DFT results

crystal  case  theory  remark  result
bare copper(111)  reaction C6H9* + H2O → BuCCH + OH* at a full inhibitor layer of 1-hexyne (bound by BuCCH → C6H9* + ½ H2; 6.1 per nm²), surface cell area 1.48 nm²  rev-vdW-DF2//r2SCAN+rVV10  r2SCAN+rVV10 missed its lab check on layers' densities and losses; includes a rearrangement of the surface  activation barrier (from the adsorbed state) 0.79 eV
OH-terminated amorphous SiO<sub>2</sub> (4.1 OH nm⁻²)  reaction [C7H5O2]* + MoCl5 → Cl* + [C7H5O2]MoCl4 at a full inhibitor layer of benzoic acid (bound by PhCOOH + OH* → C7H5O2* + H2O; 3.4 per nm²), surface cell area 1.45 nm²  HSE06-D3(BJ)//r2SCAN+rVV10  not checked against measurements; one patch of a glass that a learned potential made; the slab has a lower form  transition-state energy (relative to the separated reactants) 1.47 eV; activation barrier (from the adsorbed state) 2.31 eV; reaction energy (from the separated reactants to the adsorbed products) -1.05 eV; reaction energy (from the separated reactants to the separated products) 0.02 eV
Mo native oxide, modeled as a-MoO<sub>3</sub> with 4.1 OH/nm²  reaction O-H* + Ru(tmm)(CO)3 → O-Ru(CO)3(tmm·H)* (Ru(tmm)(CO)3 = tricarbonyl(trimethylenemethane)ruthenium) at a full inhibitor layer of butanethiol (bound by BuSH + OH* → C4H9S* + H2O; 4.1 per nm²), less one molecule per cell,, 1.46 nm² supercell, gas pressure 10 Pa  transition-state theory on HSE06-D3(BJ)//r2SCAN+rVV10  not checked against measurements; from a constrained structure, not a true saddle; one patch of a glass that a learned potential made; with estimated vibrations  Arrhenius activation energy of the reaction from the adsorbed state (250 °C) 1.99 eV; log10 of the rate constant of the reaction from the adsorbed state in s⁻¹ (250 °C) -6.0; log10 of the reverse rate constant in s⁻¹ (250 °C) -1.1; log10 of the forward rate per site in s⁻¹, ignoring the reverse reaction (250 °C) -13.7
bare TiN(100) slab  Mo(CO)6 adsorbed on a full inhibitor layer of hexafluoroacetylacetone (enol) (bound by Hhfac → C5HO2F6* + ½ H2; 2.8 per nm²), less one molecule per cell,, 1.78 nm² supercell, gas pressure 10 Pa  transition-state theory on rev-vdW-DF2//r2SCAN+rVV10  not checked against measurements; its electronic state is in doubt; with estimated vibrations  log10 of the equilibrium fractional coverage by the intact molecule, ignoring reactions (250 °C) -13.6
Mo(110) with a (2×1) overlayer of 0.5 ML O in threefold hollow sites  reaction Ru(EtCp)2 → C14H17Ru* + H* (by C-H scission, on the surface's metal atoms; Ru(EtCp)2 = bis(ethylcyclopentadienyl)ruthenium) at a full inhibitor layer of aniline (bound by aniline → C6H6N* + ½ H2; 3.9 per nm²), surface cell area 1.82 nm²  r2SCAN+rVV10  not checked against measurements  transition-state energy (relative to the separated reactants) 2.46 eV; activation barrier (from the adsorbed state) 3.16 eV; shift of the transition-state energy by the inhibitor (inhibited less uninhibited surface, each at its best site) 2.89 eV; reaction energy (from the separated reactants to the adsorbed products) 1.93 eV
disordered RuO2 layer on Ru(0001), with 3.8 OH per nm² (a model of ruthenium's native oxide)  reaction O-H* + Mo(NMe2)4 → O-Mo(NMe2)3* + HNMe2 (Mo(NMe2)4 = tetrakis(dimethylamido)molybdenum), 1.57 nm² cell  r2SCAN+rVV10  one patch of a glass that a learned potential made  length of the new Mo-O bond in the product 2.12 Å
hydroxylated rutile SnO<sub>2</sub>(110) surface, terminal OH density 4.7 nm⁻² and bridging OH density 4.7 nm⁻²  MoCl5 adsorbed on a full inhibitor layer of (dimethylamino)trimethylsilane (bound by SiMe3(NMe2) + H* → SiC3H9* + C2H7N; 2.3 per nm²), less one molecule per cell,, 1.29 nm² supercell, gas pressure 10 Pa  transition-state theory on r2SCAN+rVV10  not checked against measurements; sensitive to the slab's thickness; with estimated vibrations  log10 of the equilibrium fractional coverage by the intact molecule, ignoring reactions (400 °C) -2.8
uncovered WC(0001) terminated by W  MoO2Cl2 adsorbed on a full inhibitor layer of (dimethylamino)trimethylsilane (bound by SiMe3(NMe2) → SiC4H12N* + CH3*; 1.1 per nm²), surface cell area 0.88 nm²  transition-state theory on r2SCAN+rVV10  not checked against measurements; with estimated vibrations  Arrhenius activation energy of molecular desorption (400 °C) 3.60 eV; log10 of the prefactor of molecular desorption in s⁻¹ (400 °C) 18.4; log10 of the rate constant of molecular desorption in s⁻¹ (250 °C) -16.3; log10 of the rate constant of molecular desorption in s⁻¹ (400 °C) -8.5; log10 of the rate constant of molecular desorption in s⁻¹ (550 °C) -3.6
NH<sub>2</sub>/NH-terminated amorphous Si<sub>3</sub>N<sub>4</sub> (4.3 NH<sub>2</sub>/nm², 4.3 NH/nm²)  reaction [C8H17O3P]H* + HfCl4 → [C8H17O3P]HfCl3* + HCl at a full inhibitor layer of octylphosphonic acid (bound by OctPO3H2 + NH2* → PC8H18O3* + NH3; 4.3 per nm²), surface cell area 1.16 nm²  ωB97M-V//r2SCAN+rVV10  not checked against measurements; from a constrained structure, not a true saddle; its edge-sharing tetrahedra may be unusually reactive; one patch of a glass that a learned potential made; the slab has a lower form; the top may be a constrained point on the way into the layer  transition-state energy (relative to the separated reactants) 0.71 eV
bare Ru(0001)  tricarbonyl(trimethylenemethane)ruthenium adsorbed on a full inhibitor layer of benzoic acid (bound by PhCOOH → C7H5O2* + ½ H2; 1.9 per nm²), less one molecule per cell,, 1.57 nm² cell  optB88-vdW//r2SCAN+rVV10  not checked against measurements  molecular adsorption energy (negative if bound) -3.20 eV
OH-terminated amorphous HfO<sub>2</sub> (6.7 OH nm⁻²)  reaction [C2H2N3]* + HfCl4 → Cl* + [C2H2N3]HfCl3* at a full inhibitor layer of 1,2,4-triazole (bound by triazole + OH* → C2H2N3* + H2O; 4.2 per nm²), 1.19 nm² supercell, gas pressure 10 Pa  transition-state theory on optB88-vdW//r2SCAN+rVV10  not checked against measurements; from a constrained structure, not a true saddle; one patch of a glass that a learned potential made; with estimated vibrations  Arrhenius activation energy of the reaction from the adsorbed state (250 °C) 0.44 eV; log10 of the rate constant of the reaction from the adsorbed state in s⁻¹ (250 °C) 8.9; log10 of the reverse rate constant in s⁻¹ (250 °C) 8.7; log10 of the forward rate per site in s⁻¹, ignoring the reverse reaction (250 °C) 4.1
bare tungsten(110)  reaction Mo(C6H6)2 → Mo(C6H6)* + C6H6* at a full inhibitor layer of butanethiol (bound by BuSH → C4H9S* + ½ H2; 6.1 per nm²), less one molecule per cell,, 1.48 nm² supercell, gas pressure 10 Pa  transition-state theory on rev-vdW-DF2//r2SCAN+rVV10  not checked against measurements; a structure isn't fully relaxed; from a constrained structure, not a true saddle; the final products' energy is unknown; the inhibitors move aside, over an unknown barrier; the reference layer relaxed to a lower form; the top may be a constrained point on the way into the layer; with estimated vibrations  log10 of the net rate per site in s⁻¹, ignoring competing reactions (150 °C) -58.3; log10 of the net rate per site in s⁻¹, ignoring competing reactions (250 °C) -47.3; log10 of the net rate per site in s⁻¹, ignoring competing reactions (350 °C) -39.8